formula & system & theory & remark & result \\
\hline
InGaZnO$_{4}$ in the amorphous state & In atom (with a share of the trapped electrons; neighbours O at 2.12, 2.15, 2.26 and 2.29 Å; nearest metal Zn at 2.99 Å; 2.86 Å from the defect) at interstitial H (charge -1; as a hydroxyl; nearest metals Zn at 2.6 Å, Zn at 2.7 Å, In at 2.7 Å, In at 2.9 Å and Zn at 3.4 Å) & r2SCAN & such values missed their lab check, which had only other elements; a learned potential made the glass; it may ionize in a larger cell; metals trap two of the electrons, and in HSE06 such forms are almost never as stable as charge +1 & nuclear quadrupole interaction constant C_Q(¹¹⁵In) 192 MHz; asymmetry η$_{Q}$ of the quadrupole coupling tensor 0.47 \\
bare Mo(110) slab & MoCl5 adsorbed on a full inhibitor layer of phenol (bound by phenol → C6H5O* + ½ H2; 2.6 per nm²), less one molecule per cell,, surface cell area 1.54 nm², p = 10 Pa & transition-state theory on optB88-vdW//r²SCAN+rVV10 & not checked against measurements; with estimated vibrations & log10 θ$_{mol}$,eq (fractional, non-reactive) at 400 °C 0.0 \\
polar orthorhombic (Pca21) ZrO2 with Al on 6.25% of the cation sites and compensating vacancies on 1.56% of the O sites & (111) film at -1% biaxial strain, one quasi-random Zr30Al2O63 cell, single domain, axis 1 the long one and 3 along the polarization as counted from fluorite & r²SCAN+rVV10 & not checked against measurements; the polar phase is strongly distorted & C$_{11}$ 340 GPa; C$_{22}$ 393 GPa; C$_{33}$ 397 GPa; C$_{23}$ 134 GPa; C$_{13}$ 118 GPa; C$_{12}$ 141 GPa \\
polar orthorhombic (Pca21) ZrO2 with uncompensated vacancies on 1.56% of the O sites & (001) film at 0% biaxial strain, Zr32O63 cell & r²SCAN+rVV10 & - & cell volume normalized per cation site 33.84 Å³; average polar distortion amplitude per anion, measured from the fluorite positions 0.297 angstrom; average biaxial film stress σ$_{f}$ (compressive negative) 0.0 GPa \\
decomposition of CH$_{2}$NH$_{2}$* to CH$_{2}$NH* and H* on the Sc/Si-terminated (010) surface of ScSi indexed with c < a < b & - & harmonic transition-state theory on rev-vdW-DF2 & this method missed its lab check on barriers & log10 of the forward rate constant in s⁻¹ at 200 °C 4.2; log10 of the forward rate constant in s⁻¹ at 300 °C 5.7; log10 of the forward rate constant in s⁻¹ at 400 °C 6.8; log₁₀(k_−1/s⁻¹), reverse step, per site with θ = 1 for each reacting adsorbate, T = 300 °C 3.5 \\
the reaction Al(N(CH3)2)3* + RuF5* → Al(N(CH3)2)3F* + RuF4* on Al-terminated RuAl(100) & - & rev-vdW-DF2 & the saddle has no imaginary mode on a rigid slab; further bonds break past the saddle & breaking Ru-F bond distance at the TS 2.23 angstrom; length of the forming Al-F bond in the transition state 2.09 angstrom; net adsorbate charge at the transition state from Bader analysis -3.59 e; change in forward activation energy on including zero-point energy 0.01 eV \\
an isolated pair of neutral Sc and Co atoms & lowest electronic state found, relative to the separate atoms & scalar-relativistic r²SCAN & not checked against measurements & interaction energy at a separation of 0.5 Å 1045.8 eV; interaction energy at a separation of 0.6 Å 534.9 eV; interaction energy at a separation of 0.7 Å 283.4 eV \\
amorphous ternary oxide containing indium and zinc in a mole ratio of 1 to 2 & In atom (bonded to 4 O and 1 H; to 4 O without the defect; 1.86 Å from the defect) at interstitial H (charge -1; as H on metal; nearest metals Zn at 1.6 Å, In at 1.9 Å, Zn at 2.7 Å, Zn at 2.8 Å and Zn at 2.8 Å) & HSE06 on r²SCAN geometries & such values missed their lab check, which had only other elements; a learned potential made the glass; the structure isn't a minimum in HSE06; usually not the lowest form at this charge; the sign means little, as η is near 1 & nuclear quadrupole interaction constant C_Q(¹¹⁵In) 321 MHz \\